Computed values

compound	case	functional	pair binding energy (Fermi energy at mid-gap, > 0 is attractive) [eV]	pair binding energy (Fermi energy at the conduction band edge, > 0 is attractive) [eV]	pair binding energy (neutral defects, > 0 is attractive) [eV]
baddeleyite (zirconium oxide)	complex formed by a substitutional fluorine impurity at the oxygen site and a substitutional scandium impurity at the zirconium site	HSE06	0.47	0.33	4.96